Computed values

(0001) surface of β-Si3N4 with NH2 and NH coverages of 6.0 and 6.0 nm⁻², surface N atom (bonded to 2 Si, and to Al of the adsorbate; 1.5 Å below the adsorbate-free surface's top heavy atom) beside the adsorbed product of the step N-AlMeCl* + NH3 → N-AlCl(NH2)* + CH4 (earlier: AlMe2Cl monomer binds at N-H and loses Me as CH4), coverage 0.67 × 10¹⁴ cm⁻² by HSE06 ΔSCF on r2SCAN+rVV10 geometries (remark: its lab check passed, but had no case like this; the product may have lower forms) → N 1s core ionization energy (relative to the vacuum level of the surface with no adsorbate, calibrated using one experimental peak) 399.96 eV, XPS chemical shift of N 1s from the substrate component -0.47 eV
TiN(111), with a full layer of O in the places of the next N, and H on one O in three, N atom (bonded to O, and to 3 Ti of the surface) of intact adsorbed NO, coverage 1.08 per nm² by PBEsol ΔSCF on r2SCAN+rVV10 geometries (remark: its lab check passed, but had no case like this; an idealized termination; a bond of the surface opens) → N 1s binding energy (referenced to the Fermi level, calibrated to one measured line) 397.77 eV, XPS chemical shift of N 1s from the substrate component 0.34 eV
Ru(0001), with a full layer of H in fcc hollows, N atom (in NH; bonded to H, and to 3 Ru of the surface) of reacted atomic N (turned into NH (with H from the slab, on Ru)), coverage 0.99 per nm² by PBEsol ΔSCF on r2SCAN+rVV10 geometries (remark: other products may be lower) → N 1s binding energy (referenced to the Fermi level, calibrated to one measured line) 397.75 eV
bare, unpassivated (-111) surface of the monoclinic polymorph of HfO2, N atom (in C9H24HfN3; bonded to 2 C and Hf) of the adsorbed product of the step Hf(NEtMe)4 → Hf(NEtMe)3* + NEtMe*, coverage 0.76 × 10¹⁴ cm⁻² by PBEsol ΔSCF on r2SCAN+rVV10 geometries (remark: its lab check passed, but had no case like this; the product may have lower forms) → N 1s core ionization energy (relative to the vacuum level of the surface with no adsorbate, calibrated using one experimental peak) 403.10 eV
bare MgO(100), N atom (bonded to 2 C and Zr) of intact adsorbed Zr(NEtMe)4, coverage 0.71 per nm² by PBEsol ΔSCF on r2SCAN+rVV10 geometries (remark: its lab check passed, but had no case like this) → N 1s core ionization energy (relative to the vacuum level of the surface with no adsorbate, calibrated using one experimental peak) 401.93 eV
bare AlN (10-10) substrate, surface N atom (bonded to H and 3 Al; level with the adsorbate-free surface's top heavy atom) beside reacted H2O (split into OH (on Al) and H (on N)), coverage 1.08 × 10¹⁴ cm⁻² by r2SCAN ΔSCF on r2SCAN+rVV10 geometries (remark: its lab check passed, but had no case like this; other products may be lower) → N 1s core ionization energy (relative to the vacuum level of the surface with no adsorbate, calibrated using one experimental peak) 402.26 eV, XPS chemical shift of N 1s from the substrate component 1.15 eV, N 1s BE shift from the substrate line (initial-state part only) 0.34 eV, final-state contribution to the N 1s core-level shift relative to the substrate peak 0.81 eV
hydroxylated monoclinic ZrO2(-111), with 4.5 bridging OH per nm², N atom (in C6H18N3Zr; bonded to 2 C and Zr) of the adsorbed product of the step O-H* + Zr(NMe2)4 → O-Zr(NMe2)3* + HNMe2, coverage 0.75 per nm² by PBEsol ΔSCF on r2SCAN+rVV10 geometries (remark: its lab check passed, but had no case like this; the product may have lower forms) → N 1s core ionization energy (relative to the vacuum level of the surface with no adsorbate, calibrated using one experimental peak) 402.47 eV
amorphous Al2O3 with a surface OH density of 7.2 nm⁻², N atom (bonded to 2 C and Si; one of 2 alike) of intact adsorbed SiH(NMe2)3, coverage 0.90 × 10¹⁴ cm⁻² by HSE06 ΔSCF on r2SCAN+rVV10 geometries (remark: its lab check passed, but had no case like this; one small patch, and a learned potential made the glass; the surface is metastable, as it has a lower form) → N 1s core ionization energy (relative to the vacuum level of the surface with no adsorbate, calibrated using one experimental peak) 404.47 eV